Relaxed structures from a DFT study of interstitial H near the interface of ZrO2/SiO2 on Si(001)

They can include metastable forms and reference structures, such as a clean host or a free molecule. Learned potentials proposed many of the starting structures, and made any amorphous part.

A periodic cell (H5O130Si122Zr33, charge +1), relaxed in r2SCAN:
290
Lattice="10.8885 0 0 0 10.8885 0 1.0815 -0.3679 38.1182" pbc="T T T"
O 2.81 2.77 0.182
O 8.288 8.173 0.233
Si 9.398 9.351 0.231
Si 7.468 2.171 0.335
Si 4.004 3.869 0.293
Si 1.581 1.734 0.426
Si 1.974 7.085 0.371
Si 4.103 9.407 0.425
Si 7.199 6.993 0.494
Si 9.346 3.672 0.631
Si 2.828 0.068 1.63
Si 0.204 8.211 1.577
Si 8.418 0.129 1.706
Si 5.595 2.794 1.717
Si 3.008 5.501 1.748
Si 8.331 5.418 1.797
Si 5.631 8.216 1.754
Si 0.155 2.769 1.916
Si 4.25 1.372 3.03
Si 9.771 6.834 3.017
Si 1.521 9.563 3.015
Si 7.026 9.622 3.036
Si 6.934 4.12 3.137
Si 1.583 4.181 3.113
Si 4.333 6.839 3.138
Si 9.75 1.334 3.196
Si 5.622 0.036 4.429
Si 2.929 2.763 4.436
Si 2.903 8.216 4.418
Si 8.397 8.204 4.394
Si 0.233 -0.031 4.508
Si 8.334 2.742 4.47
Si 0.207 5.517 4.465
Si 5.638 5.487 4.537
Si 1.579 1.397 5.813
Si 6.974 1.387 5.808
Si 4.263 4.107 5.832
Si 9.722 4.124 5.8
Si 1.56 6.868 5.806
Si 7.04 6.862 5.816
Si 9.726 9.525 5.821
Si 4.272 9.559 5.801
Si 8.353 0.022 7.149
Si 2.932 0.039 7.191
Si 5.635 2.752 7.179
Si 11.085 2.757 7.168
Si 2.905 5.495 7.167
Si 8.38 5.481 7.191
Si 5.646 8.205 7.174
Si 11.086 8.181 7.198
Si 9.706 1.384 8.511
Si 1.554 4.137 8.521
Si 6.995 4.108 8.532
Si 4.284 6.827 8.53
Si 1.56 9.549 8.534
Si 7.017 9.564 8.533
Si 4.3 1.402 8.552
Si 9.732 6.831 8.567
Si 5.681 0.044 9.901
Si 11.045 0 9.869
Si 8.339 2.73 9.894
Si 2.943 2.805 9.875
Si 5.639 5.463 9.903
Si 11.088 5.464 9.92
Si 2.941 8.2 9.898
Si 8.356 8.197 9.916
Si 1.553 1.398 11.111
Si 9.678 4.104 11.234
Si 4.348 9.553 11.234
Si 7.014 1.377 11.322
Si 4.307 4.121 11.312
Si 1.574 6.839 11.255
Si 6.981 6.833 11.262
Si 9.694 9.555 11.305
Si 2.959 0.103 12.442
Si 11.053 2.673 12.478
Si 2.954 5.531 12.645
Si 8.33 5.476 12.622
Si 11.098 8.19 12.62
Si 8.316 -0.021 12.737
Si 5.668 2.744 12.703
Si 5.673 8.199 12.674
Si 1.522 4.058 13.754
Si 1.662 9.622 13.78
Si 4.271 1.324 13.974
Si 9.776 1.338 13.966
Si 9.725 6.83 13.975
Si 7.004 4.133 14.075
Si 4.245 6.932 14.084
Si 6.992 9.499 14.199
Si 2.615 2.532 15.113
Si 10.934 5.2 15.122
Si 0.548 0.194 15.206
Si 8.721 2.977 15.241
Si 3.267 8.782 15.261
Si 5.083 10.414 15.288
Si 5.836 5.778 15.362
Si 8.233 7.861 15.508
O 1.554 1.405 15.643
O 9.839 4.097 15.711
O 7.048 6.781 15.795
H 0.841 5.83 16.196
O 3.053 3.346 16.443
O 8.175 2.197 16.564
O 11.188 10.246 16.593
H 5.36 -0.039 16.687
O 2.469 8.641 16.712
O 5.091 5.431 16.764
O 8.902 8.116 16.986
Si 1.272 9.361 17.573
O 6.477 3.584 17.908
Si 2.582 3.394 17.997
O 10.02 5.927 18.004
Si 7.854 2.743 18.061
O 1.06 3.995 18.096
Si 5.304 4.668 18.169
Si 9.772 7.514 18.235
O 11.212 8.252 18.261
O 9.224 3.493 18.536
O 2.66 1.905 18.592
O 3.82 4.216 18.675
Si 10.499 4.518 18.678
O 1.972 10.266 18.708
O 7.434 1.543 19.028
O 5.932 5.596 19.335
Si 2.068 0.76 19.553
O 8.985 7.748 19.656
O 0.568 1.261 19.935
O 6.642 10.111 20.015
O 10.74 4.78 20.242
Si 7.53 0.569 20.303
O 9.123 0.261 20.466
Si 6.385 5.213 20.849
O 2.955 0.569 20.883
Si 10.386 1.026 21.101
O 7.837 4.565 21.096
Si 9.197 8.015 21.252
Zr 5.971 8.83 21.354
O 5.308 4.157 21.482
O 6.367 6.677 21.56
O 10.397 8.962 21.57
O 7.085 1.221 21.703
O 3.272 5.748 21.728
O 10.028 2.416 21.919
Zr 9.73 4.474 21.862
O 4.126 8.231 21.952
O 9.332 6.615 22.114
O 7.862 8.615 22.068
O 2.877 3.134 22.193
Si 3.916 4.356 22.247
O 1.536 7.649 22.231
O 11.033 0.277 22.39
Si 3.012 7.165 22.449
O 5.327 10.325 22.63
Zr 3.183 1.017 22.809
O 11.313 4.811 23.193
Zr 0.679 9.213 23.174
O 2.567 9.95 23.35
Zr 7.589 6.646 23.39
Zr 6.594 0.859 23.607
O 4.907 1.969 23.674
O 1.624 1.795 23.801
O 3.873 4.579 23.904
O 6.477 5.017 23.911
Zr 10.439 1.53 24.031
O 8.87 4.872 23.986
O 8.422 2 24.074
O 3.34 7.186 24.118
O 5.886 7.625 24.114
Zr 1.867 3.817 24.212
Zr 4.428 9.198 24.21
Zr 10.436 6.015 24.811
O 11.468 7.827 24.76
O 10.645 10.598 24.825
O 8.735 7.459 24.857
O 6.254 10.139 24.948
Zr 7.533 3.622 25.126
Zr 5.035 5.933 25.076
O 3.735 0.302 25.161
O 10.998 3.084 25.322
O 1.391 5.459 25.549
O 6.602 1.67 25.637
Zr 4.552 2.204 25.827
O 2.722 3.019 25.979
O 5.604 4.011 26.04
Zr 2.142 7.298 26.117
O 3.732 8.738 26.125
O 6.712 6.263 26.429
O 3.765 6.008 26.629
O 8.603 9.761 26.611
O 9.788 5.987 26.693
Zr 6.804 -0.238 26.846
Zr 8.304 7.584 26.871
Zr 10.523 10.402 26.896
O 1.485 0.778 26.988
O 8.011 3.736 27.037
O 1.298 9.116 26.991
Zr 3.047 10.452 27.012
O 9.938 1.455 27.131
Zr 0.947 2.729 27.227
O 4.731 0.866 27.461
O 6.487 8.816 27.678
Zr 6.509 4.896 28.01
O 9.991 7.952 28.117
O 1.87 6.834 28.178
O 7.288 1.108 28.315
O 10.41 3.917 28.32
O 2.264 3.741 28.445
Zr 8.91 2.471 28.538
O 4.916 3.635 28.575
Zr 3.362 5.453 28.627
O 8.039 6.171 28.67
Zr 9.976 5.869 28.87
O 5.214 6.373 28.984
O 2.835 9.635 28.989
O 10.629 10.333 29.018
Zr 0.859 8.516 29.112
Zr 5.618 1.846 29.352
O 0.883 1.87 29.523
Zr 5.781 8.315 29.529
O 7.308 3.443 29.558
O 5.414 10.48 29.825
O 3.723 1.482 30.035
O 11.053 6.972 30.273
Zr 2.346 2.947 30.359
O 9.248 1.845 30.455
O 2.877 5.099 30.528
O 7.397 8.173 30.535
Zr 3.588 10.334 30.676
Zr 10.894 0.477 30.754
O 9.562 4.642 30.91
O 1.005 9.376 31.033
O 4.441 8.463 31.083
O 5.856 2.474 31.424
Zr 7.931 3.227 31.568
O 1.955 0.883 31.796
O 1.065 3.679 31.859
Si 10.59 4.509 32.136
Si 7.708 8.394 32.103
O 3.532 3.379 32.246
O 7.08 4.929 32.255
Zr 11.176 7.895 32.301
O 2.427 7.212 32.445
O 9.176 7.862 32.393
O 9.875 0.034 32.457
O 7.435 9.944 32.459
Zr 2.536 5.177 32.644
Si 4.847 2.584 32.698
O 7.829 1.691 32.828
O 11.233 5.832 32.792
O 6.522 7.577 32.946
O 3.195 9.838 32.894
Si 8.398 0.211 33.089
O 4.267 1.115 33.101
Si 2.751 0.481 33.175
O 4.742 5.928 33.171
Zr 4.09 7.967 33.156
O 9.783 3.608 33.262
Si 6.388 5.928 33.282
O 5.461 3.288 34.045
O 11.207 8.723 34.122
O 1.932 0.777 34.507
O 2.412 5.204 34.624
O 8.239 0.001 34.713
O 7.197 5.813 34.699
Si 10.005 3.423 34.904
O 3.414 7.618 35.029
O 11.531 2.889 35.279
O 8.845 2.437 35.4
O 9.264 7.446 35.434
O 9.628 4.873 35.515
Si 10.748 8.139 35.538
Si 1.969 1.948 35.631
O 3.51 2.513 35.552
Si 5.139 2.772 35.566
Si 2.429 6.463 35.631
Si 7.847 1.192 35.724
O 6.238 1.559 35.749
Si 8.49 6.038 35.658
O 11.819 7.003 35.957
O 5.445 3.788 36.823
O 10.774 9.25 36.768
O 1.853 1.26 37.107
O 2.852 5.898 37.11
O 8.251 0.727 37.231
O 7.86 6.016 37.164
H 5.826 9.61 37.331
H 10.924 3.785 37.444
H 8.064 3.109 37.81
O 4.085 7.912 38.086

A periodic cell (H5O130Si122Zr33, charge -1), relaxed in r2SCAN:
290
Lattice="10.8885 0 0 0 10.8885 0 1.0815 -0.3679 38.1182" pbc="T T T"
O 2.843 2.756 0.146
O 8.312 8.124 0.192
Si 4.035 3.868 0.317
Si 9.425 9.315 0.295
Si 1.595 1.753 0.447
Si 7.422 2.063 0.351
Si 1.99 7.074 0.419
Si 4.1 9.405 0.446
Si 7.2 6.989 0.525
Si 9.252 3.62 0.663
Si 2.83 0.075 1.643
Si 8.401 0.142 1.593
Si 0.22 8.182 1.558
Si 5.656 2.796 1.688
Si 3.031 5.489 1.741
Si 8.315 5.409 1.822
Si 5.642 8.226 1.77
Si 0.139 2.791 1.903
Si 4.269 1.403 3.017
Si 9.773 6.829 3.023
Si 1.515 9.558 3.016
Si 7.068 9.641 3.016
Si 1.585 4.182 3.111
Si 4.34 6.838 3.149
Si 9.738 1.302 3.15
Si 6.909 4.134 3.164
Si 5.64 0.041 4.392
Si 8.339 2.728 4.427
Si 2.935 2.763 4.419
Si 2.903 8.219 4.403
Si 8.393 8.215 4.376
Si 0.222 -0.012 4.485
Si 0.21 5.515 4.456
Si 5.645 5.505 4.555
Si 1.585 1.394 5.798
Si 6.981 1.391 5.79
Si 4.261 4.111 5.83
Si 9.72 4.109 5.779
Si 1.564 6.869 5.801
Si 7.056 6.877 5.819
Si 9.73 9.529 5.81
Si 4.286 9.567 5.777
Si 8.357 0.026 7.131
Si 11.089 2.753 7.147
Si 2.942 0.042 7.168
Si 5.642 2.753 7.16
Si 2.907 5.496 7.156
Si 8.387 5.476 7.172
Si 5.657 8.217 7.16
Si 11.088 8.186 7.179
Si 4.307 1.403 8.539
Si 9.709 1.386 8.499
Si 1.553 4.138 8.509
Si 7 4.108 8.519
Si 4.29 6.833 8.516
Si 1.567 9.553 8.518
Si 7.021 9.575 8.525
Si 9.738 6.831 8.553
Si 5.686 0.05 9.892
Si 11.052 0.003 9.851
Si 8.344 2.733 9.879
Si 2.947 2.807 9.856
Si 5.644 5.467 9.885
Si 11.091 5.467 9.907
Si 2.945 8.203 9.881
Si 8.361 8.201 9.898
Si 1.557 1.403 11.099
Si 9.681 4.107 11.225
Si 1.579 6.842 11.244
Si 6.985 6.837 11.248
Si 4.349 9.558 11.224
Si 7.02 1.383 11.312
Si 4.312 4.125 11.297
Si 9.7 9.559 11.291
Si 2.961 0.107 12.429
Si 11.057 2.678 12.465
Si 2.959 5.533 12.633
Si 8.334 5.483 12.606
Si 11.102 8.195 12.607
Si 8.324 -0.017 12.724
Si 5.671 2.75 12.688
Si 5.676 8.201 12.66
Si 1.526 4.059 13.748
Si 1.664 9.628 13.776
Si 4.274 1.33 13.963
Si 9.779 1.345 13.961
Si 9.728 6.835 13.967
Si 7.009 4.139 14.064
Si 4.251 6.933 14.077
Si 6.997 9.502 14.187
Si 2.62 2.532 15.102
Si 10.933 5.202 15.108
Si 0.553 0.203 15.196
Si 8.724 2.988 15.227
Si 3.273 8.786 15.247
Si 5.846 5.783 15.348
Si 5.086 10.416 15.273
Si 8.233 7.866 15.493
O 1.562 1.408 15.656
O 9.84 4.104 15.724
O 7.051 6.786 15.812
H 0.833 5.83 16.192
O 3.059 3.339 16.447
O 8.173 2.215 16.563
O 11.192 10.262 16.598
H 5.356 -0.041 16.677
O 2.479 8.654 16.715
O 5.11 5.421 16.762
O 8.902 8.122 16.986
Si 1.278 9.372 17.561
Si 2.586 3.398 17.991
O 6.472 3.571 17.957
O 10.023 5.938 18.025
Si 7.861 2.743 18.058
O 1.064 3.999 18.107
Si 5.305 4.67 18.168
Si 9.777 7.529 18.226
O 11.217 8.265 18.264
O 2.66 1.918 18.615
O 9.225 3.499 18.55
O 3.819 4.225 18.679
Si 10.502 4.523 18.676
O 1.972 10.27 18.716
O 7.467 1.53 19.028
O 5.926 5.604 19.341
Si 2.064 0.763 19.556
O 8.995 7.766 19.659
O 11.451 1.257 19.948
O 6.641 10.117 20.033
O 10.742 4.776 20.249
Si 7.532 0.574 20.313
O 9.12 0.254 20.508
Si 6.383 5.217 20.85
O 2.946 0.572 20.896
Si 10.389 1.027 21.12
O 7.834 4.569 21.108
Si 9.2 8.02 21.254
Zr 5.97 8.831 21.364
O 5.304 4.163 21.489
O 6.367 6.68 21.565
O 10.396 8.966 21.595
O 7.072 1.235 21.707
O 3.267 5.755 21.735
O 10.031 2.418 21.935
Zr 9.733 4.477 21.863
O 4.121 8.237 21.947
O 9.333 6.617 22.115
O 7.863 8.615 22.075
O 2.876 3.139 22.203
O 1.534 7.653 22.245
Si 3.913 4.363 22.254
O 11.041 0.282 22.408
Si 3.012 7.172 22.457
O 5.327 10.328 22.641
Zr 3.183 1.02 22.817
O 11.314 4.811 23.203
Zr 0.679 9.218 23.193
Zr 7.593 6.65 23.393
O 2.57 9.953 23.362
Zr 6.591 0.865 23.614
O 4.905 1.974 23.684
O 1.627 1.798 23.814
O 3.871 4.589 23.909
O 6.478 5.024 23.91
O 8.871 4.877 23.995
Zr 10.442 1.532 24.053
O 8.423 1.998 24.081
O 3.345 7.196 24.123
O 5.888 7.634 24.113
Zr 1.868 3.82 24.226
Zr 4.43 9.207 24.225
Zr 10.436 6.018 24.823
O 11.47 7.83 24.775
O 10.646 10.598 24.839
O 8.737 7.462 24.863
O 6.258 10.144 24.956
Zr 7.531 3.626 25.129
Zr 5.038 5.94 25.081
O 3.739 0.303 25.174
O 11.001 3.086 25.335
O 6.602 1.674 25.644
O 1.394 5.463 25.556
Zr 4.553 2.202 25.848
O 2.725 3.02 25.988
O 5.605 4.015 26.034
Zr 2.146 7.299 26.135
O 3.735 8.741 26.139
O 6.715 6.267 26.428
O 3.768 6.011 26.629
O 8.605 9.762 26.622
O 9.797 5.995 26.702
Zr 6.805 -0.235 26.862
Zr 8.308 7.585 26.885
Zr 10.524 10.401 26.921
O 1.489 0.776 26.991
O 8.015 3.742 27.032
O 1.301 9.117 27.007
Zr 3.047 10.45 27.035
O 9.94 1.455 27.14
Zr 0.95 2.727 27.251
O 4.737 0.858 27.469
O 6.484 8.821 27.685
Zr 6.513 4.896 28.013
O 9.991 7.957 28.132
O 1.886 6.843 28.189
O 7.293 1.115 28.321
O 10.412 3.924 28.323
O 2.268 3.741 28.45
Zr 8.914 2.476 28.554
O 4.923 3.63 28.559
Zr 3.367 5.45 28.641
O 8.04 6.174 28.665
Zr 9.978 5.87 28.896
O 5.22 6.369 28.98
O 2.834 9.65 29.009
O 10.629 10.337 29.029
Zr 0.858 8.517 29.14
Zr 5.623 1.852 29.374
O 0.883 1.872 29.518
Zr 5.768 8.314 29.541
O 7.315 3.457 29.556
O 5.426 10.495 29.838
O 3.722 1.492 30.027
O 11.067 6.964 30.274
Zr 2.34 2.951 30.376
O 9.259 1.86 30.455
O 2.888 5.096 30.529
O 7.382 8.13 30.532
Zr 3.603 10.349 30.7
Zr 10.893 0.481 30.78
O 9.566 4.663 30.905
O 4.436 8.471 31.081
O 0.981 9.38 31.053
O 5.838 2.516 31.416
Zr 7.929 3.249 31.588
O 1.952 0.89 31.794
O 1.054 3.689 31.854
Si 10.581 4.516 32.147
Si 7.703 8.388 32.097
O 3.514 3.378 32.252
O 7.079 4.953 32.252
O 9.176 7.866 32.373
Zr 11.176 7.904 32.355
O 7.435 9.949 32.389
O 9.857 0.053 32.462
O 2.425 7.217 32.452
Si 4.841 2.598 32.709
Zr 2.531 5.181 32.674
O 7.799 1.685 32.78
O 11.23 5.834 32.806
O 3.186 9.844 32.889
O 6.521 7.588 32.959
Si 8.365 0.211 33.084
O 4.271 1.108 33.057
Si 2.749 0.49 33.183
O 9.761 3.609 33.248
O 4.739 5.939 33.161
Zr 4.082 7.97 33.191
Si 6.385 5.935 33.3
O 5.455 3.306 34.04
O 11.182 8.719 34.15
O 1.931 0.781 34.506
O 2.443 5.207 34.629
O 8.144 -0.028 34.679
O 7.178 5.811 34.711
Si 9.99 3.386 34.913
O 3.407 7.615 35.03
O 11.539 2.897 35.248
O 8.881 2.324 35.324
O 9.262 7.408 35.421
O 3.503 2.526 35.506
O 9.574 4.825 35.511
Si 1.97 1.956 35.645
Si 5.133 2.791 35.584
Si 10.733 8.12 35.584
O 6.215 1.565 35.715
Si 8.469 6.017 35.696
Si 2.434 6.451 35.669
Si 7.817 1.154 35.752
O 11.809 6.96 35.917
O 5.427 3.812 36.816
O 10.797 9.212 36.798
O 1.869 1.27 37.106
O 2.863 5.901 37.127
O 8.192 0.601 37.212
O 7.837 6.01 37.184
H 5.815 9.606 37.345
H 10.835 3.731 37.47
H 8.028 2.902 37.589
O 4.089 7.907 38.086

A periodic cell (H5O130Si122Zr33, charge +1), relaxed in r2SCAN:
290
Lattice="10.8885 0 0 0 10.8885 0 1.0815 -0.3679 38.1182" pbc="T T T"
O 2.908 2.711 0.112
O 8.345 8.121 0.217
Si 9.487 9.279 0.303
Si 4.063 3.858 0.362
Si 2.021 7.051 0.405
Si 4.125 9.383 0.446
Si 1.631 1.736 0.456
Si 7.541 1.806 0.619
Si 9.205 3.59 0.643
Si 7.227 6.988 0.552
Si 2.853 0.05 1.647
Si 0.267 8.155 1.577
Si 5.705 2.782 1.707
Si 8.511 0.025 1.757
Si 8.335 5.395 1.841
Si 3.041 5.472 1.762
Si 5.655 8.208 1.785
Si 0.135 2.777 1.881
Si 4.291 1.379 3.018
Si 9.81 6.804 3.037
Si 1.553 9.536 3.036
Si 1.582 4.164 3.115
Si 7.056 9.583 3.089
Si 9.816 1.305 3.226
Si 6.955 4.114 3.205
Si 4.367 6.811 3.166
Si 5.652 0.034 4.427
Si 2.95 2.743 4.417
Si 2.935 8.195 4.424
Si 8.426 8.174 4.408
Si 0.281 -0.045 4.53
Si 8.378 2.712 4.478
Si 0.236 5.499 4.482
Si 5.666 5.474 4.575
Si 1.628 1.378 5.829
Si 7.005 1.372 5.821
Si 4.272 4.088 5.841
Si 9.756 4.099 5.816
Si 7.079 6.844 5.844
Si 1.591 6.854 5.823
Si 4.306 9.548 5.803
Si 9.756 9.507 5.833
Si 2.972 0.023 7.2
Si 8.382 0.004 7.153
Si 0.234 2.734 7.172
Si 5.658 2.737 7.177
Si 2.93 5.478 7.174
Si 8.412 5.457 7.202
Si 0.225 8.167 7.202
Si 5.682 8.197 7.178
Si 9.735 1.368 8.517
Si 1.581 4.122 8.532
Si 7.018 4.09 8.538
Si 4.313 6.815 8.533
Si 1.588 9.536 8.54
Si 7.047 9.554 8.543
Si 4.335 1.386 8.562
Si 9.763 6.816 8.576
Si 5.712 0.031 9.908
Si 11.074 -0.015 9.871
Si 8.364 2.713 9.892
Si 2.973 2.79 9.876
Si 11.115 5.449 9.924
Si 5.666 5.452 9.903
Si 2.967 8.185 9.897
Si 8.385 8.184 9.917
Si 1.579 1.388 11.114
Si 9.699 4.092 11.235
Si 4.37 9.542 11.236
Si 7.043 1.365 11.328
Si 4.334 4.11 11.314
Si 1.6 6.826 11.259
Si 7.006 6.824 11.264
Si 9.721 9.544 11.309
Si 2.984 0.093 12.442
Si 11.074 2.662 12.472
Si 2.979 5.518 12.645
Si 8.356 5.47 12.617
Si 11.124 8.179 12.62
Si 8.343 -0.032 12.739
Si 5.693 2.733 12.701
Si 5.694 8.188 12.671
Si 1.541 4.046 13.752
Si 1.684 9.614 13.783
Si 4.294 1.316 13.977
Si 9.798 1.333 13.97
Si 9.746 6.823 13.979
Si 7.028 4.129 14.068
Si 4.267 6.922 14.085
Si 7.01 9.49 14.198
Si 2.634 2.519 15.105
Si 10.953 5.19 15.118
Si 0.57 0.19 15.201
Si 8.743 2.98 15.23
Si 3.288 8.771 15.259
Si 5.102 10.402 15.289
Si 5.862 5.77 15.351
Si 8.245 7.855 15.5
O 1.58 1.392 15.661
O 9.861 4.091 15.732
O 7.068 6.77 15.815
H 0.859 5.817 16.198
O 3.065 3.342 16.442
O 8.179 2.209 16.559
O 11.201 10.242 16.595
H 5.377 -0.055 16.691
O 2.487 8.631 16.719
O 5.117 5.409 16.758
O 8.909 8.12 16.991
Si 1.284 9.351 17.56
Si 2.589 3.394 17.985
O 6.475 3.562 17.963
O 10.023 5.928 18.018
Si 7.864 2.736 18.052
O 1.066 3.99 18.108
Si 5.306 4.659 18.164
Si 9.781 7.519 18.227
O 11.223 8.252 18.272
O 2.666 1.909 18.597
O 9.225 3.49 18.556
O 3.82 4.219 18.68
Si 10.502 4.514 18.666
O 1.976 10.256 18.712
O 7.476 1.515 19.013
O 5.92 5.597 19.34
Si 2.061 0.758 19.532
O 8.997 7.749 19.662
O 11.449 1.259 19.924
O 6.646 10.105 20.019
O 10.736 4.774 20.244
Si 7.536 0.563 20.296
O 9.122 0.244 20.512
Si 6.36 5.203 20.847
O 2.939 0.571 20.879
Si 10.396 1.023 21.1
O 7.815 4.569 21.126
Si 9.185 8.009 21.254
Zr 5.957 8.816 21.329
O 5.285 4.146 21.487
O 6.331 6.663 21.574
O 10.362 8.972 21.616
O 7.067 1.231 21.687
O 3.253 5.747 21.741
Zr 9.72 4.474 21.843
O 10.027 2.409 21.929
O 4.114 8.231 21.988
O 9.325 6.611 22.126
O 7.834 8.592 22.064
O 2.84 3.139 22.196
Si 3.893 4.349 22.247
O 1.519 7.652 22.243
O 11.074 0.29 22.387
Si 2.994 7.162 22.461
O 5.333 10.308 22.618
Zr 3.144 1.018 22.79
O 11.291 4.817 23.203
Zr 0.667 9.219 23.184
Zr 7.567 6.631 23.378
O 2.561 9.954 23.362
Zr 6.574 0.861 23.579
O 4.878 1.958 23.653
O 1.613 1.807 23.83
O 3.858 4.562 23.911
O 6.455 5.005 23.923
Zr 10.427 1.54 24.017
O 8.849 4.872 24.001
O 8.406 2.001 24.073
O 3.318 7.173 24.132
O 5.87 7.609 24.133
Zr 1.844 3.827 24.216
Zr 4.422 9.19 24.196
Zr 10.414 6.022 24.808
O 11.447 7.834 24.774
O 10.62 10.607 24.823
O 8.708 7.457 24.858
O 6.241 10.139 24.936
Zr 7.518 3.621 25.122
Zr 5.012 5.928 25.08
O 3.723 0.307 25.175
O 10.97 3.09 25.329
O 6.574 1.674 25.624
O 1.366 5.464 25.561
Zr 4.523 2.214 25.795
O 2.697 3.031 25.996
O 5.587 4.012 26.057
Zr 2.125 7.304 26.121
O 3.71 8.744 26.122
O 6.686 6.275 26.444
O 3.75 6.011 26.644
O 8.585 9.765 26.612
O 9.762 5.994 26.699
Zr 6.791 -0.228 26.822
Zr 8.282 7.589 26.862
Zr 10.508 10.407 26.89
O 1.461 0.788 26.995
O 7.986 3.745 27.044
O 1.28 9.127 26.996
Zr 3.03 10.462 27.002
O 9.915 1.461 27.134
Zr 0.924 2.74 27.223
O 4.694 0.906 27.467
O 6.449 8.839 27.672
Zr 6.482 4.916 28.011
O 9.974 7.96 28.115
O 1.855 6.848 28.188
O 7.257 1.119 28.307
O 10.379 3.926 28.345
Zr 8.877 2.482 28.513
O 2.224 3.766 28.459
O 4.883 3.667 28.6
Zr 3.347 5.47 28.64
O 8.017 6.18 28.686
Zr 9.959 5.888 28.865
O 5.199 6.4 29.004
O 2.811 9.644 28.992
O 10.603 10.341 29.022
Zr 0.835 8.523 29.118
Zr 5.576 1.852 29.318
O 0.856 1.878 29.534
Zr 5.762 8.352 29.527
O 7.276 3.454 29.566
O 5.372 10.504 29.818
O 3.698 1.508 30.077
O 11.038 6.977 30.278
Zr 2.308 2.969 30.36
O 9.214 1.856 30.452
O 2.879 5.101 30.548
O 7.405 8.28 30.508
Zr 3.548 10.339 30.679
Zr 10.871 0.483 30.755
O 9.503 4.664 30.97
O 0.988 9.396 31.041
O 4.431 8.494 31.1
O 5.837 2.453 31.424
Zr 7.948 3.208 31.536
O 1.922 0.899 31.811
O 1.031 3.711 31.855
Si 7.723 8.458 32.079
Si 10.554 4.524 32.181
O 3.5 3.39 32.286
Zr 11.175 7.924 32.333
O 2.411 7.224 32.444
O 9.181 7.908 32.364
O 9.86 0.09 32.477
O 7.017 4.78 32.49
O 7.432 9.985 32.51
Si 4.777 2.523 32.624
Zr 2.485 5.2 32.655
O 11.208 5.851 32.818
O 7.796 1.73 32.861
O 6.554 7.592 32.89
O 3.143 9.843 32.905
Si 8.395 0.258 33.135
O 4.228 1.104 33.14
Si 2.691 0.476 33.193
O 4.758 5.969 33.213
Zr 4.059 7.985 33.182
O 9.779 3.599 33.301
Si 6.396 6.001 33.331
H 6.333 3.656 33.879
O 5.453 3.252 34.063
O 11.197 8.741 34.145
O 1.889 0.792 34.523
O 2.425 5.213 34.623
O 8.264 0.069 34.758
O 7.17 5.903 34.761
Si 9.973 3.458 34.956
O 3.388 7.63 35.028
O 11.496 2.895 35.306
O 3.488 2.538 35.493
O 8.755 2.534 35.462
O 9.619 4.933 35.499
O 9.255 7.498 35.453
Si 10.755 8.16 35.583
O 6.199 1.54 35.74
Si 1.932 1.955 35.659
Si 5.082 2.72 35.715
Si 8.489 6.097 35.718
Si 2.425 6.459 35.661
Si 7.834 1.231 35.792
O 11.805 6.981 35.935
O 5.468 3.803 36.843
O 10.825 9.241 36.818
O 1.896 1.271 37.117
O 2.867 5.888 37.113
O 7.871 6.01 37.21
O 8.179 0.784 37.283
H 5.853 9.586 37.35
H 10.747 3.644 37.423
O 4.13 7.875 38.076
